Ru2TaIn (space group P4/mmm) by DFT-r2SCAN => bulk modulus K 222 GPa
UYbPo₄ (space group #44) by r2SCAN+rVV10 => N(EF) 0.91 per eV per atom
Sm₂CuS₂O₁₄Te₂ (space group #2) by r2SCAN+U => non-4f contribution to the total magnetic moment 0.00 μB per formula unit
NaSr3Cl7 (space group Cmcm) by r2SCAN+rVV10 => energy separation between the two highest valence bands 0.00 eV
WMo2Te4Se2 (space group P3m1) by r2SCAN+rVV10 => mh* (ab plane) 0.56 m_e
CsBO2 (space group R-3c) by DFT-r2SCAN => Bader volume averaged over Cs sites 35.2 Å³, Bader volume averaged over B sites 1.9 Å³, Bader volume averaged over O sites 18.9 Å³
AuPtSr₂ (space group #11) by DFT-r2SCAN => mean Bader effective charge QB of Sr 1.36 e, mean Bader effective charge QB of Pt -1.55 e, mean Bader effective charge QB of Au -1.18 e
NaPuWO4(SeO4) (space group I-4) by DFT-r2SCAN => m*_DOS (electrons) 1.8 m_e, effective conduction band density of states (300 K) 6e+19 cm^-3, CB1–CB2 separation within the CBM spin channel 0.21 eV, ΔE from CBM to opposite-spin CBM 0.87 eV, effective mass of a hole (m*h) 24 m_e, hole density-of-states effective mass 13 m_e